Computed values

* non-polar orthorhombic (Pbcn) HfO2 with N on 3.12% of the anion sites and H on 3.12% of the anion sites, stress-free, Hf32O60N2H2 cell: r²SCAN+rVV10 mean Bader charge of Hf 2.72 e, mean Bader charge of O -1.37 e, mean Bader charge of H -0.68 e, mean Bader charge of N -1.70 e